LuScNb₂O₈ (No. 3)
functional: PBEsol
volume: 11.9 Å³ per atom

Ba₂SrCaO₄ (No. 123)
functional: r2SCAN
volume: 18.8 Å³ per atom

Np₂O₂IBr (No. 74)
functional: rev-vdW-DF2
volume: 22.6 Å³ per atom

HgSiO₃ (No. 167)
functional: MACE-MPA-0 (machine-learned potential)
volume: 10.1 Å³ per atom

Mg4Au3Cu (R-3m)
functional: PBEsol
volume: 16.8 Å³ per atom

In₂Al₂PSb₃ (No. 35)
functional: rSCAN
volume: 29.5 Å³ per atom

LaYAg2 (P4/mmm)
functional: PET-OMat-S (machine-learned potential)
volume: 26.1 Å³ per atom

Tl₂TeCl₄I₂ (No. 87)
functional: HSE06
volume: 35.5 Å³ per atom

PrCu2Sn2 (P4/nmm)
functional: MACE-MPA-0 (machine-learned potential)
volume: 21.5 Å³ per atom

KAg₃ZrS₄ (No. 215)
functional: LAK
volume: 28.9 Å³ per atom

Mg₄GaSn (No. 123)
functional: r²SCAN+D3(BJ)
volume: 23.5 Å³ per atom

HfZr₂N (No. 166)
functional: PBEsol
volume: 17.3 Å³ per atom